Formula & Symmetry & Theory & V/N [Å³ per atom] \\
\hline
CrFe3As3 & Cmcm, No. 63 & r2SCAN+rVV10 & 15.0 \\